First-principles data

TiN(100) (bare) versus OH-terminated a-SiO2 at 4.1 per nm², initial uptake of bis(cyclopentadienyl)ruthenium after the inhibitor pyridine (100 Pa; a full layer wherever it stays), precursor gas at 10 Pa
functional: transition-state theory on optB88-vdW//r2SCAN+rVV10 (no better than guessing on published processes)
remark: r2SCAN+rVV10 missed its lab check on sticking probabilities; first steps on ideal surfaces, not a film's selectivity; one patch of a glass that a learned potential made; the slab has a lower form; this approach missed its lab check on selectivity; uptake on TiN(100) may be too low
log10 of the uptake rate on TiN(100) over that on SiO2 (150 °C): -29.7
log10 of the uptake rate on TiN(100) over that on SiO2 (250 °C): -24.8
log10 of the uptake rate on TiN(100) over that on SiO2 (350 °C): -21.5